First-principles data

r2SCAN+U shifted to the HSE06 gap run on orthorhombic CoBaO3 (Cmcm) finished: refractive index at 589 nm (along a) = 2.27, refractive index at 589 nm (along b) = 2.26, refractive index at 589 nm (along c) = 2.54
r2SCAN shifted to the HSE06 gap run on akimotoite (MgSiO3) (R-3) finished: refractive index at 589 nm (across c) = 1.71, refractive index at 589 nm (along c) = 1.70; vs experimental value: MgSiO3 (enstatite (orthorhombic)): refractive index 1.65 (at 589 nm, single value); MgSiO3 (phase not stated): refractive index 1.65 (at 589 nm)
r2SCAN shifted to the HSE06 gap run on monoclinic SnLaF5 (C2/c) finished: refractive index at 589 nm (along b) = 1.54, refractive index at 589 nm (along a) = 1.59, refractive index at 589 nm (perpendicular to the ab plane) = 1.60
r2SCAN shifted to the HSE06 gap run on tetragonal RuK2RbO4 (I-4) finished: refractive index at 589 nm (across c) = 2.07, refractive index at 589 nm (along c) = 1.76
r2SCAN+U shifted to the HSE06 gap run on hexagonal CoKP3O9 (P-6c2) finished: refractive index at 589 nm (across c) = 1.58, refractive index at 589 nm (along c) = 1.61
r2SCAN+rVV10 shifted to the HSE06 gap run on triclinic C13H11CuN3O6 (P-1) finished: refractive index at 589 nm (at 57° from a) = 1.53, refractive index at 589 nm (at 36° from a) = 1.91, refractive index at 589 nm (at 37° from c) = 2.08
r2SCAN shifted to the HSE06 gap run on Li8PdO6 (R-3) finished: refractive index at 589 nm (across c) = 2.09, refractive index at 589 nm (along c) = 2.14
r2SCAN shifted to the HSE06 gap run on Ag2Rh2TiS6 (C2/m) finished: refractive index at 589 nm (at 40° from c) = 3.78, refractive index at 589 nm (along b) = 4.51, refractive index at 589 nm (at 13° from a) = 4.88